DFT results

Ru(c-CCHCHCHCH)(CH3)(CO)2* → Ru(CH3)(CO)2* + c-CCHCHCHCH* on Ru(0001) | harmonic transition-state theory on r2SCAN+rVV10//rev-vdW-DF2 (remark: the same calculation in rev-vdW-DF2 missed its lab check on barriers) | log10 of the rate constant of the forward reaction in s⁻¹ at 200 °C 2.2 | log10 of the rate constant of the forward reaction in s⁻¹ at 300 °C 4.0 | log10 of the rate constant of the forward reaction in s⁻¹ at 400 °C 5.4 | common logarithm of the rate constant of the back reaction in s⁻¹ per site, at 300 °C and unit coverages 10.4